NbS2Br2 [C2/m] / r2SCAN+D4 with independent particles and HSE06's gap / polarization anisotropy of the absorption onset: 0.51 eV